Calculated properties

Cd₄SeS₃ [Pmn2₁]
functional: DD-RSH-CAM with spin-orbit coupling
theoretical band gap Eg: 2.56 eV

Sr₄Ta₂O₉ [P3̄c1]
functional: r2SCAN meta-GGA
ρ: 6.21 g cm⁻³
formation energy ΔEcp relative to the most competing phases: 42 meV/atom
E_coh per atom: 6.46 eV per atom

NaBa₇Ta₁₆O₄₈ [P3̄1m]
functional: r2SCANh
ρ: 6.93 g cm⁻³
formation energy ΔEcp relative to the most competing phases: 54 meV/atom

Si₂BP [I4̄2d]
functional: r2SCAN meta-GGA
ρ: 2.67 g cm⁻³
formation energy ΔEcp relative to the most competing phases: 38 meV/atom
E_coh per atom: 4.93 eV per atom

NaZn2O(BO3) [P21/c]
functional: HSE06 hybrid DFT
theoretical smallest valence-to-conduction band separation at the same k-point: 4.14 eV

Ca₂Ga₂S₅ [P3̄m1]
functional: r2SCAN+rVV10
shear modulus: 23 GPa
elastic modulus (E): 60 GPa

Sr3Zn4Ga4 [Immm]
functional: r2SCAN meta-GGA
atomic volume: 22.8 A^3/atom

In₃Te₄ [R3̄m]
functional: optB88-vdW
magnetic moment: 0.00 μB/atom

layered perovskite Ca₂Nb₂O₇ [P2₁], vanadium on the niobium site
functional: the study of a defect (r2SCAN, along one configuration coordinate)
defect luminescence FWHM at room temperature: 0.88 eV
Huang–Rhys parameter S of the defect center: 23.7

B2 ZrRh, (210)-oriented surface
functional: r2SCAN meta-GGA
surface energy γ: 1.75 J m-2

Sc₂HfS₄ [Cmmm]
functional: r2SCAN meta-GGA
ρ: 4.77 g cm⁻³
formation energy ΔEcp relative to the most competing phases: 10 meV/atom
E_coh per atom: 5.80 eV per atom
density of states at the Fermi level: 0.41 per eV per atom

rock-salt ScAs [Fm-3m]
functional: r2SCAN+rVV10
ρ: 4.90 g cm⁻³
formation energy ΔEcp relative to the most competing phases: -405 meV/atom
E_coh per atom: 5.25 eV per atom
density of states at the Fermi level: 0.11 per eV per atom
experiment: cohesive energy 945 kJ/mol (heats of formation)

BeCdSi₂As₄ [I4̄]
functional: the study of doping limits (r2SCAN, against HSE06's band edges)
CBM energy minus n-type Fermi-level pinning energy: 0.52 eV
p-type dopability limit above the valence band edge: 0.10 eV
doping limit (lesser of n-type and p-type): 0.10 eV

La4SI5 [C2/m]
functional: r2SCAN+rVV10
ρ: 5.63 g cm⁻³
formation energy ΔEcp relative to the most competing phases: -6 meV/atom
E_coh per atom: 4.50 eV per atom
density of states at the Fermi level: 0.29 per eV per atom

PbTeO₄ [Pbcn]
functional: r2SCAN meta-GGA
ΔEf: -1.18 eV per atom

CdAlSbS [Pca21], (010) surface
functional: r2SCAN meta-GGA
IP: 5.09 eV

Hf₄ZrN₅ [I4/m], (001)-oriented surface
functional: r2SCAN meta-GGA
surface energy γ: 1.63 J m-2

LaRh₃Be₂ [P6/mmm]
functional: r2SCAN meta-GGA
ΔEf: -0.69 eV per atom

stannite-type CuZn₂InS₄
functional: HSE06 hybrid DFT
theoretical smallest valence-to-conduction band separation at the same k-point: 2.06 eV
theoretical fundamental gap including spin–orbit effects: 2.05 eV
ρ: 4.38 g cm⁻³
formation energy ΔEcp relative to the most competing phases: 3 meV/atom

TaRu [P4/mmm], compare: elements
functional: DFT (PBEsol)
DFT energy gap at the PBEsol level: 0.00 eV

LaYO2(O2) [Cm]
functional: r2SCAN+U ΔSCF, scaled to measurement
estimated energy of the first Ce³⁺ 4f–5d absorption band: 2.98 eV

Y₂ZnS₄ [Pnma]
functional: r2SCAN meta-GGA
electronic contribution to the dielectric constant from r2SCAN: 5.46

AlSiS [R-3m]
functional: HSE06 hybrid DFT
magnetic moment: 0.00 μB/atom

SrVO₃Cl [Pnma]
functional: HSE06 hybrid DFT
atomic volume: 15.6 A^3/atom